cubic Rb2NaMoCl6 (Fm-3m, cubic) by r2SCAN+U+rVV10 => electron density of states mass 1.1 m_e, effective density of conduction states at 300 K 3e+19 per cm³, distance to the next conduction band of its spin 0.24 eV, hole mass 2.2 m_e, hole density of states mass 3.3 m_e, effective density of valence states at 300 K 1.5e+20 per cm³
K2U2TiTe6 (C2/m) by r2SCAN+rVV10 => electrons per atom (filled shells, K 3p) 6.0, band centre from the Fermi level (filled shells, K 3p) -14.74 eV, electrons per atom (filled shells, U 6d) 2.3, electrons per atom (filled shells, U 5f) 3.0, band centre from the Fermi level (filled shells, U 5f) -0.78 eV, electrons per atom (filled shells, Ti 3d) 2.7
tetragonal Ta4NiSi (I422, tetragonal) by r2SCAN => absorption of a small sphere in water (400 to 700 nm) 12 μm²/μm³, absorption of a small sphere in water (700 to 1350 nm) 4.5 μm²/μm³
orthorhombic BaAgCuS2 (Cmme, orthorhombic) by r2SCAN shifted to the HSE06 gap => refractive index at long wavelengths 2.53, electronic permittivity 6.39, refractive index at 589 nm 2.74, birefringence at long wavelengths 0.153, birefringence at 589 nm 0.250, onset of direct absorption at 1 per μm 2.61 eV